Relaxed structures from a DFT study of Cu on Ga's site at the perfect screw dislocation in GaAs (F-43m)

They can include metastable forms and reference structures, such as a clean host or a free molecule. Learned potentials proposed many of the starting structures, and made any amorphous part.

The defect in the dipole's cell (As288CuGa287), relaxed in r2SCAN:
576
Lattice="21.2493 -19.6576 2.0034 20.655 19.6576 -2.0062 0 0 16.0337" pbc="T T T"
Ga 30.107 10.235 -0.982
As 27.774 9.473 -0.766
Ga 13.839 6.89 -0.669
As 13.842 9.344 -0.737
As 25.463 6.187 -0.566
Ga 16.155 10.181 -0.59
Ga 23.124 10.262 -0.57
As 16.151 12.637 -0.553
Ga 25.43 13.558 -0.598
As 18.511 6.125 -0.499
Ga 20.821 6.966 -0.485
As 20.81 9.422 -0.527
As 23.114 12.719 -0.508
Ga 18.461 13.477 -0.47
Ga 18.539 3.673 -0.354
As 18.436 15.931 -0.322
Ga 20.737 16.785 -0.296
Ga 16.427 0.381 -0.04
Ga 23.237 0.441 -0.042
Ga 40.727 0.403 0.028
As 20.663 19.234 -0.031
Ga 5.791 0.483 0.113
As 25.716 -3.643 0.413
Ga 14.121 -2.953 0.384
As 5.689 2.923 0.387
Ga 35.987 3.613 0.412
Ga 28.056 -2.844 0.533
As 33.669 2.758 0.574
Ga 8.004 3.696 0.624
As 11.852 -3.881 0.693
As 8.009 6.162 0.739
Ga 11.81 -6.296 0.77
As 30.398 -6.942 0.859
Ga 31.292 6.948 0.895
As 10.334 9.402 0.993
As 31.291 9.408 0.969
As 9.459 -6.968 1.114
Ga 10.329 6.94 1.07
Ga 32.699 -6.12 1.213
As 28.945 6.238 1.185
Ga 12.663 10.18 1.215
As 32.662 -3.625 1.326
As 12.727 2.784 1.336
Ga 28.912 3.811 1.31
Ga 26.615 10.28 1.285
As 15.017 6.091 1.381
As 17.324 9.38 1.43
As 24.295 9.456 1.418
As 26.615 12.741 1.359
Ga 14.975 13.458 1.434
Ga 7.041 -2.768 1.526
Ga 15.03 3.633 1.527
As 21.989 6.157 1.527
Ga 17.332 6.924 1.481
Ga 24.3 7 1.451
Ga 19.636 10.219 1.478
As 19.624 12.674 1.528
Ga 21.934 13.516 1.521
As 4.74 -3.64 1.582
Ga 35.009 -2.915 1.587
As 26.637 2.913 1.59
As 10.712 -0.568 1.662
As 19.709 2.851 1.687
Ga 22.011 3.702 1.672
As 21.899 15.968 1.679
As 34.855 -0.474 1.924
Ga 12.945 0.369 1.922
As 17.5 -0.453 2.03
As 24.381 -0.391 1.998
Ga 2.285 0.439 2.003
Ga 19.792 0.404 1.979
Ga 37.193 0.377 2.012
Ga 26.665 0.473 2.027
As 6.96 -0.332 2.096
As 20.007 -16.805 2.289
Ga 22.311 -15.952 2.307
As 22.197 -3.689 2.298
Ga 17.568 -2.904 2.28
As 22.284 -13.498 2.445
As 19.92 -6.987 2.446
As 15.267 -3.752 2.406
Ga 24.499 -2.835 2.35
As 37.159 2.818 2.378
Ga 4.535 3.731 2.408
Ga 17.626 -12.742 2.486
Ga 24.596 -12.662 2.52
As 17.619 -10.283 2.54
Ga 19.932 -9.443 2.493
Ga 15.278 -6.205 2.539
Ga 22.231 -6.144 2.454
As 15.31 -13.58 2.58
As 24.592 -10.204 2.553
As 26.909 -6.904 2.623
Ga 10.611 -2.914 2.613
Ga 26.906 -9.36 2.689
As 29.267 -3.615 2.674
As 9.177 3.013 2.725
Ga 32.447 3.633 2.731
Ga 12.965 -9.477 2.753
As 12.967 -7.028 2.77
Ga 29.239 -6.087 2.808
As 32.485 6.099 2.821
Ga 30.111 10.242 3.03
Ga 9.077 0.608 3.07
As 30.158 2.879 3.119
As 11.523 6.108 3.143
As 33.914 -7.024 3.204
Ga 8.288 -6.101 3.184
Ga 11.525 3.641 3.235
Ga 13.841 6.919 3.341
Ga 27.788 6.996 3.257
As 13.83 9.38 3.271
As 27.784 9.455 3.255
As 8.314 -3.63 3.36
Ga 31.56 -2.821 3.425
As 25.467 6.189 3.445
Ga 16.15 10.192 3.416
Ga 23.119 10.254 3.439
Ga 25.425 13.549 3.403
As 18.502 6.113 3.508
Ga 20.814 6.958 3.523
As 20.806 9.414 3.479
As 16.142 12.649 3.45
As 23.111 12.71 3.498
Ga 18.453 13.486 3.538
As 36.209 -3.744 3.572
Ga 3.544 -2.833 3.646
As 16.217 2.81 3.591
Ga 25.476 3.736 3.594
Ga 38.513 -2.901 3.697
As 23.176 2.885 3.695
Ga 18.527 3.657 3.655
As 18.424 15.942 3.685
Ga 20.726 16.793 3.716
Cu 29.811 0.743 3.81
As 38.451 -0.45 3.944
As 3.389 -0.394 3.988
As 20.957 -0.425 4.003
As 27.835 -0.379 4.025
Ga 16.263 0.372 3.973
Ga 23.236 0.434 3.973
Ga 40.745 0.404 3.997
As 20.64 19.241 3.988
As 13.935 -0.483 4.073
Ga 5.655 0.44 4.075
Ga 33.85 0.35 4.099
As 23.481 -16.77 4.286
Ga 18.819 -16 4.323
As 18.733 -3.727 4.299
Ga 21.032 -2.874 4.273
Ga 18.758 -6.18 4.444
As 25.66 -3.674 4.417
Ga 14.076 -2.927 4.391
As 5.711 2.907 4.396
Ga 35.974 3.635 4.448
As 18.796 -13.545 4.47
As 25.761 -13.474 4.531
Ga 21.109 -12.702 4.457
As 21.097 -10.247 4.5
Ga 23.411 -9.41 4.54
As 16.451 -7.02 4.529
As 23.395 -6.957 4.485
Ga 27.944 -2.787 4.5
As 31.608 -0.506 4.459
Ga 14.145 -12.759 4.633
Ga 16.456 -9.474 4.562
Ga 25.706 -6.121 4.582
As 33.676 2.784 4.622
Ga 28.075 -12.655 4.705
As 14.146 -10.308 4.706
As 28.075 -10.203 4.715
As 11.743 -3.664 4.679
Ga 7.998 3.832 4.684
Ga 11.757 -6.149 4.771
As 7.988 6.254 4.763
Ga 30.401 -9.423 4.947
As 30.411 -6.97 4.869
Ga 31.278 6.925 4.886
As 10.339 9.41 5.004
As 31.285 9.39 4.974
As 9.45 -6.951 5.13
Ga 10.334 6.953 5.077
Ga 32.763 -6.296 5.209
Ga 28.992 3.629 5.223
As 28.965 6.118 5.205
As 32.809 -3.884 5.295
Ga 12.667 10.178 5.261
Ga 26.605 10.284 5.285
As 12.72 2.734 5.374
As 15.011 6.074 5.384
As 17.321 9.377 5.433
As 24.29 9.451 5.427
As 26.6 12.737 5.367
Ga 7.06 -2.811 5.5
Ga 15.028 3.609 5.542
As 21.984 6.156 5.534
Ga 17.326 6.917 5.488
Ga 24.295 6.994 5.457
Ga 19.635 10.218 5.483
As 19.627 12.676 5.53
Ga 14.983 13.443 5.459
Ga 21.939 13.521 5.525
As 4.746 -3.655 5.582
Ga 35.073 -2.951 5.605
As 26.651 2.903 5.586
Ga 9.041 0.555 5.676
As 19.705 2.851 5.693
Ga 22.008 3.701 5.677
As 21.91 15.977 5.679
As 35.156 -0.502 5.942
Ga 26.633 0.453 5.912
As 17.497 -0.461 5.977
As 6.833 -0.39 6.026
As 24.357 -0.396 6.033
Ga 2.279 0.44 6.046
Ga 19.779 0.401 5.955
Ga 37.39 0.381 6.021
Ga 12.851 0.328 6.136
As 20.005 -16.807 6.29
Ga 22.308 -15.96 6.308
As 22.19 -3.692 6.318
Ga 17.557 -2.909 6.275
As 15.259 -3.762 6.387
Ga 24.49 -2.837 6.362
As 37.197 2.815 6.378
Ga 4.531 3.729 6.389
As 22.285 -13.506 6.45
Ga 17.627 -12.734 6.5
Ga 24.596 -12.666 6.53
Ga 19.932 -9.441 6.506
As 19.918 -6.986 6.461
Ga 15.273 -6.216 6.534
Ga 22.228 -6.145 6.467
As 15.315 -13.566 6.603
As 17.619 -10.278 6.555
As 24.586 -10.213 6.56
As 26.896 -6.938 6.621
As 29.222 -3.67 6.617
Ga 12.956 -9.486 6.726
Ga 26.904 -9.392 6.691
As 12.956 -7.031 6.717
As 9.171 2.868 6.658
Ga 29.217 -6.121 6.802
Ga 10.609 -3.016 6.825
Ga 32.431 3.624 6.75
As 32.457 6.094 6.833
As 31.709 -0.652 6.985
Ga 30.104 10.229 7.031
As 10.697 -0.591 7.085
As 11.508 6.1 7.146
Ga 8.267 -6.109 7.203
Ga 31.57 -3.065 7.202
Ga 11.48 3.638 7.21
Ga 27.778 7.001 7.212
As 27.777 9.453 7.243
As 33.917 -7.031 7.276
As 30.118 2.84 7.269
Ga 13.84 6.886 7.348
As 13.844 9.339 7.28
As 8.271 -3.652 7.399
As 25.465 6.18 7.447
Ga 16.156 10.176 7.427
Ga 23.121 10.264 7.445
Ga 25.428 13.561 7.415
As 18.509 6.125 7.517
Ga 20.819 6.966 7.53
As 20.808 9.422 7.488
As 16.155 12.631 7.463
As 23.112 12.72 7.508
Ga 18.463 13.475 7.548
As 36.224 -3.763 7.61
Ga 3.559 -2.823 7.646
As 16.239 2.817 7.608
Ga 25.488 3.724 7.587
Ga 38.52 -2.907 7.722
As 23.176 2.888 7.7
Ga 18.537 3.672 7.664
As 18.442 15.929 7.695
Ga 20.741 16.785 7.722
Ga 33.835 0.313 7.88
As 38.471 -0.459 8.014
As 3.486 -0.38 8.002
As 20.905 -0.422 8.016
As 27.773 -0.399 7.985
Ga 16.427 0.381 7.978
Ga 23.188 0.439 7.98
Ga 40.747 0.405 8.039
As 20.668 19.234 7.987
As 14.186 -0.505 8.061
Ga 5.79 0.483 8.129
As 23.475 -16.767 8.296
Ga 18.838 -15.987 8.332
As 18.713 -3.723 8.307
Ga 21.012 -2.871 8.281
Ga 30 0.533 8.28
As 25.692 -3.663 8.42
Ga 14.121 -2.955 8.402
As 5.689 2.922 8.403
Ga 35.981 3.61 8.435
As 18.809 -13.535 8.477
As 25.764 -13.474 8.542
Ga 21.118 -12.696 8.463
As 21.106 -10.242 8.508
Ga 23.418 -9.404 8.549
As 16.434 -7.017 8.54
As 23.406 -6.951 8.493
Ga 18.745 -6.178 8.453
Ga 28.005 -2.814 8.505
Ga 14.125 -12.75 8.644
Ga 16.442 -9.474 8.572
Ga 25.72 -6.115 8.583
As 33.676 2.731 8.597
Ga 8.004 3.694 8.64
Ga 28.071 -12.635 8.749
As 14.121 -10.287 8.715
As 28.076 -10.187 8.741
As 11.852 -3.883 8.71
Ga 11.809 -6.299 8.786
As 8.009 6.16 8.757
As 30.405 -6.957 8.873
Ga 31.286 6.954 8.896
Ga 30.409 -9.419 8.96
As 10.336 9.395 9.012
As 31.29 9.412 8.986
As 9.458 -6.972 9.129
Ga 10.33 6.935 9.089
Ga 32.721 -6.179 9.234
Ga 28.957 3.818 9.245
As 28.942 6.245 9.2
Ga 12.669 10.162 9.241
As 32.718 -3.705 9.328
Ga 26.613 10.284 9.285
As 12.726 2.784 9.353
As 15.017 6.091 9.4
As 17.324 9.379 9.449
As 24.295 9.457 9.431
As 26.614 12.744 9.369
Ga 7.04 -2.767 9.542
Ga 15.03 3.633 9.545
As 21.988 6.16 9.542
Ga 17.331 6.923 9.498
Ga 24.3 7.001 9.455
Ga 19.636 10.218 9.495
As 19.624 12.673 9.547
Ga 14.984 13.442 9.456
Ga 21.934 13.516 9.539
As 4.738 -3.638 9.598
Ga 35.044 -2.939 9.607
As 26.666 2.905 9.587
As 10.712 -0.568 9.677
As 19.708 2.853 9.705
Ga 22.01 3.705 9.683
As 21.899 15.968 9.699
As 34.942 -0.49 9.918
Ga 12.945 0.369 9.939
Ga 26.62 0.439 9.938
As 24.346 -0.394 10.019
Ga 2.289 0.44 10.021
Ga 19.781 0.407 10.008
Ga 37.254 0.375 10.018
As 17.493 -0.453 10.054
As 6.958 -0.332 10.113
As 20.014 -16.804 10.302
Ga 22.315 -15.95 10.322
As 22.192 -3.691 10.316
Ga 17.566 -2.904 10.301
As 15.266 -3.752 10.425
Ga 24.493 -2.836 10.355
As 37.183 2.817 10.386
Ga 4.537 3.732 10.425
As 22.286 -13.497 10.461
Ga 17.626 -12.742 10.503
Ga 24.597 -12.661 10.537
Ga 19.932 -9.443 10.51
As 19.919 -6.987 10.463
Ga 22.229 -6.144 10.47
As 15.311 -13.583 10.597
As 17.618 -10.284 10.557
As 24.593 -10.203 10.569
As 26.909 -6.907 10.633
Ga 15.277 -6.205 10.557
As 29.266 -3.631 10.646
Ga 10.611 -2.914 10.628
Ga 26.906 -9.362 10.705
As 9.176 3.012 10.743
Ga 32.482 3.647 10.716
Ga 12.964 -9.476 10.769
As 12.967 -7.027 10.787
Ga 29.24 -6.102 10.816
As 32.48 6.11 10.83
Ga 30.033 0.609 10.869
Ga 30.112 10.253 11.04
Ga 9.076 0.607 11.087
As 33.925 -7.047 11.235
Ga 8.288 -6.099 11.197
As 30.131 3.018 11.215
As 11.523 6.107 11.162
Ga 27.77 7.033 11.243
Ga 11.524 3.64 11.254
As 13.832 9.376 11.299
As 27.779 9.482 11.263
As 8.314 -3.629 11.375
Ga 31.574 -2.95 11.367
Ga 13.841 6.916 11.363
Ga 16.152 10.188 11.437
Ga 25.426 13.549 11.417
As 18.503 6.115 11.526
As 25.465 6.194 11.454
Ga 20.814 6.96 11.537
As 20.807 9.415 11.496
Ga 23.121 10.254 11.454
As 16.144 12.645 11.476
As 23.113 12.71 11.514
As 36.225 -3.76 11.596
As 16.217 2.811 11.609
Ga 25.482 3.739 11.565
Ga 18.455 13.484 11.56
Ga 38.525 -2.907 11.718
Ga 3.544 -2.832 11.664
As 23.182 2.893 11.707
Ga 18.527 3.66 11.673
As 18.424 15.939 11.711
Ga 20.726 16.792 11.737
As 27.933 -0.324 11.933
As 38.467 -0.455 11.97
As 3.388 -0.394 12.009
As 20.963 -0.42 12.03
Ga 16.258 0.373 11.995
Ga 23.241 0.446 11.996
Ga 33.954 0.372 12.042
Ga 40.758 0.404 12.021
As 20.638 19.24 12.016
As 13.932 -0.482 12.092
Ga 5.655 0.44 12.094
As 31.72 -0.577 12.225
As 23.484 -16.769 12.302
Ga 18.837 -15.994 12.337
As 18.739 -3.724 12.318
Ga 21.039 -2.87 12.293
As 25.693 -3.638 12.421
Ga 14.076 -2.926 12.409
As 5.711 2.908 12.413
As 18.805 -13.538 12.485
As 25.763 -13.472 12.548
Ga 21.117 -12.694 12.473
As 21.106 -10.237 12.517
As 16.453 -7.018 12.546
As 23.411 -6.939 12.5
Ga 18.762 -6.178 12.462
Ga 27.993 -2.765 12.478
Ga 36.012 3.643 12.451
Ga 14.15 -12.757 12.645
Ga 16.458 -9.473 12.578
Ga 23.42 -9.397 12.556
Ga 25.727 -6.099 12.592
As 33.707 2.789 12.603
Ga 28.076 -12.654 12.722
As 14.147 -10.306 12.722
As 28.076 -10.202 12.732
As 11.743 -3.66 12.696
Ga 7.998 3.833 12.701
Ga 11.758 -6.144 12.786
As 7.988 6.255 12.78
As 30.41 -6.971 12.883
Ga 31.292 6.955 12.896
Ga 30.402 -9.426 12.963
As 10.337 9.414 13.022
As 31.29 9.412 12.988
As 9.45 -6.943 13.146
Ga 10.334 6.955 13.095
Ga 32.762 -6.305 13.229
Ga 28.924 3.791 13.247
As 28.952 6.229 13.211
As 32.802 -3.886 13.309
Ga 12.663 10.188 13.282
Ga 26.602 10.291 13.302
As 12.72 2.735 13.392
As 15.013 6.073 13.404
As 24.291 9.451 13.443
As 26.599 12.742 13.385
Ga 7.061 -2.81 13.516
Ga 17.327 6.917 13.507
Ga 24.295 6.995 13.47
As 17.323 9.376 13.453
Ga 19.638 10.218 13.501
As 19.63 12.675 13.55
Ga 14.976 13.448 13.478
Ga 21.942 13.52 13.543
As 4.747 -3.656 13.598
Ga 35.074 -2.962 13.615
As 26.642 2.943 13.595
Ga 15.028 3.609 13.561
As 21.985 6.159 13.551
Ga 9.041 0.555 13.692
As 19.708 2.852 13.709
Ga 22.009 3.706 13.689
As 21.912 15.975 13.698
As 35.144 -0.506 13.95
Ga 26.72 0.501 13.89
As 17.5 -0.458 13.996
As 6.833 -0.39 14.043
As 24.434 -0.38 14.026
Ga 19.783 0.404 13.977
Ga 37.39 0.379 14.038
Ga 2.278 0.439 14.068
Ga 12.848 0.329 14.155
As 20.013 -16.806 14.307
Ga 22.314 -15.957 14.325
As 22.217 -3.676 14.334
Ga 17.561 -2.906 14.293
As 15.262 -3.758 14.404
Ga 24.526 -2.826 14.379
As 37.205 2.815 14.392
Ga 4.532 3.73 14.407
As 22.289 -13.502 14.467
Ga 17.637 -12.727 14.514
Ga 24.599 -12.661 14.546
Ga 19.94 -9.433 14.522
As 19.93 -6.976 14.477
Ga 22.243 -6.133 14.483
As 15.323 -13.56 14.615
As 17.627 -10.271 14.571
As 24.589 -10.207 14.577
As 26.897 -6.928 14.637
Ga 15.277 -6.211 14.551
As 29.21 -3.661 14.623
Ga 12.963 -9.475 14.741
Ga 26.907 -9.386 14.707
As 12.96 -7.022 14.733
As 9.171 2.869 14.674
Ga 32.51 3.66 14.717
Ga 29.219 -6.122 14.816
Ga 10.609 -3.014 14.843
As 31.703 -0.607 14.767
As 32.468 6.12 14.841
As 10.695 -0.59 15.104
Ga 8.267 -6.107 15.22
Ga 31.536 -3.034 15.186
As 30.125 3.052 15.236
Ga 11.479 3.64 15.228
As 11.508 6.102 15.163
As 33.906 -7.015 15.304
Ga 27.766 7.029 15.254
As 8.271 -3.651 15.417
Ga 29.799 0.7 15.43
As 36.207 -3.756 15.635
As 16.241 2.817 15.624
Ga 25.473 3.733 15.615
Ga 38.508 -2.905 15.742
Ga 3.561 -2.825 15.665
As 23.172 2.889 15.714
Ga 33.83 0.371 15.872
As 38.443 -0.458 16.045
As 3.488 -0.382 16.021
As 20.939 -0.417 16.022
As 14.186 -0.504 16.077
As 27.788 -0.394 16.058
As 23.475 -16.767 16.316
Ga 18.847 -15.985 16.347
As 18.723 -3.718 16.321
Ga 21.025 -2.866 16.295
As 18.812 -13.533 16.493
Ga 21.122 -12.692 16.48
As 21.111 -10.237 16.525
As 23.416 -6.94 16.511
Ga 18.752 -6.173 16.469
As 25.765 -13.472 16.56
Ga 16.449 -9.467 16.588
Ga 23.424 -9.397 16.567
As 16.44 -7.011 16.555
Ga 25.732 -6.103 16.606
Ga 14.141 -12.737 16.657
As 14.127 -10.276 16.73
Ga 28.072 -12.631 16.766
As 28.076 -10.181 16.757
Ga 30.408 -9.408 16.977
